First-principles data

Sn₂MgPbBr₈ in P2/m was studied in r2SCAN+rVV10, where its heat of formation equals -1.0 eV per atom. dirubidium acetylide in Pnma was studied in r2SCAN, where its heat of formation equals 0.2 eV per atom. Hg₂AsF₆ in C2/m was studied in r2SCAN+rVV10, where its heat of formation equals -1.9 eV per atom. Within r2SCAN, RuTa₄ in I4/m is found to have a heat of formation of -0.3 eV per atom.